r2SCAN ΔSCF on HSE06 geometries predicts that a Zr atom (bonded to 7 O at 1.99 to 2.70 Å; 6.2 Å from the defect's centre; 1.3 Å into the orthorhombic Hf0.5Zr0.5O2 from the interface) at interstitial H (charge +1; 2.1 Å into the amorphous SiO2 from the interface) in a stack of interface model of orthorhombic Hf₀.₅Zr₀.₅O₂(100) on a-SiO₂ (remark: atoms' shifts narrowly missed their lab check; one small model of the interface; the alloy is an ordered stand-in) has a XPS binding-energy shift of Zr 3d from the same atom's defect-free value of 0.26 eV.

PBEsol ΔSCF on HSE06 geometries gives a Zr atom (bonded to 5 O at 2.01 to 2.19 Å and 1 Al at 3.15 Å; 2.1 Å from the defect's centre; 1.0 Å into the amorphous ZrO2 from the interface) at an O vacancy (charge 0; 0.1 Å into the amorphous Al2O3 from the interface) in a stack of ZrO₂ on Al₂O₃ (both amorphous) (remark: atoms' shifts narrowly missed their lab check; one small model of the interface) a XPS binding-energy shift of Zr 3d from the same atom's defect-free value of -0.51 eV, a Zr 3d binding-energy shift excluding final-state screening, vs. the same atom with no defect of -0.10 eV and a Zr 3d chemical shift due to final-state effects, relative to the same atom in the defect-free system of -0.41 eV.

HSE06 ΔSCF on r2SCAN geometries predicts that the Zr_{Al}–Ca_{Al} pair in sapphire (Al₂O₃) (charge 0, atom: Zr with 6 O at 2.02 to 2.08 Å, part of the defect) (remark: such values missed their lab check, which had only other elements) has a Zr 3d XPS chemical shift vs. Zr on the Al site (q = +1) of -0.67 eV.

r2SCAN ΔSCF gives the La_{Zr}–C_{O} pair in ordered Hf₀.₅Zr₀.₅O₂ (Pc) (polar orthorhombic phase, Hf and Zr in alternate (001) planes, charge -1, on the O site with 2 Hf at 2.13 to 2.25 Å and 2 Zr at 2.13 to 2.26 Å, atom: Zr with 6 O at 2.04 to 2.30 Å and 1 C at 2.13 Å, 2.1 Å from the defect) (remark: such values missed their lab check, which had only other elements) a Zr 3d core-level shift (CLS) referenced to the ideal bulk crystal of -1.22 eV, an initial-state Zr 3d binding-energy shift with respect to the pristine crystal of -0.93 eV and a core-hole screening component of the zirconium 3d XPS chemical shift vs. the defect-free crystal of -0.29 eV.

PBEsol ΔSCF on r2SCAN geometries predicts that the v_{O}–Sr_{Zr} pair in monoclinic O₂Zr (charge -2, on the O site with 3 Zr at 2.05 to 2.16 Å, atom: Zr with 6 O at 2.09 to 2.38 Å, 2.0 Å from the defect) (remark: such values missed their lab check, which had only other elements; less sure, as charge may have moved towards the hole) has a Zr 3d core-level shift (CLS) referenced to the ideal bulk crystal of -1.20 eV.

PBEsol ΔSCF on HSE06 geometries predicts that a Zr atom (bonded to 6 O at 2.04 to 2.32 Å; 2.3 Å from the defect's centre; 3.0 Å into the amorphous Hf0.5Zr0.5O2 from the SiO2/Hf0.5Zr0.5O2 interface nearest the channel's lower face) at an O vacancy (charge 0; 2.8 Å into the amorphous Hf0.5Zr0.5O2 from the SiO2/Hf0.5Zr0.5O2 interface nearest the channel's lower face) in a stack of Hf0.5Zr0.5O2/SiO2 on Si(001) (remark: atoms' shifts narrowly missed their lab check; one small model of the interface; a final state kept from drawing electrons into an empty level) has a Zr 3d core-level shift with respect to the mean binding energy in the interior of a-Hf₀.₅Zr₀.₅O₂ without the defect of -0.59 eV, an initial-state contribution to the Zr 3d core-level shift relative to the mean line position inside defect-free amorphous Hf₀.₅Zr₀.₅O₂ of -0.08 eV and a final-state relaxation component of the zirconium 3d photoemission shift from the average line inside the amorphous Hf₀.₅Zr₀.₅O₂ before the defect is introduced of -0.51 eV.

LAK ΔSCF on r2SCAN geometries gives a Zr atom (bonded to 5 O at 2.01 to 2.19 Å; 2.1 Å from the defect's centre; 3.0 Å into the orthorhombic Hf0.5Zr0.5O2 from the electrode's outer plane that the polarization points away from) at an O vacancy (4.0 Å into the orthorhombic Hf0.5Zr0.5O2 from the electrode's outer plane that the polarization points away from) in a stack of orthorhombic Hf0.5Zr0.5O2 between TiN(111) electrodes with 5.6 more O per nm² (remark: atoms' shifts narrowly missed their lab check; one small model of the interface; the oxide has a head-to-head domain wall; without the defect, a final state screened by an electron from the metal, up to 1 eV under the poorly screened one; a final state screened by an electron from the metal, up to 1 eV under the poorly screened one) a XPS binding-energy shift of Zr 3d from the same atom's defect-free value of -0.57 eV.